crystal & theory & spin contribution to the Y magnetic moment [Bohr magnetons] \\
\hline
hexagonal close-packed yttrium & B3LYP & 0.37 \\